In4PAs2Sb (P-4m2) | r²SCAN | E_form -0.3 eV per atom
ordered PtS0.75Se1.25 (P3m1) | r2SCAN+D3(BJ) (remark: doubtful: the gap is so narrow that the bands may be crossed or inverted) | theoretical band-gap energy 0.1 eV
HfCuSn (P-6m2) | optB88-vdW | average DOS within approximately ±0.2 eV of the Fermi level 0.402 states/eV per atom
Al1 O4 Pt1 (Cmmm) | GGA-PBEsol | theoretical band-gap energy 0.0 eV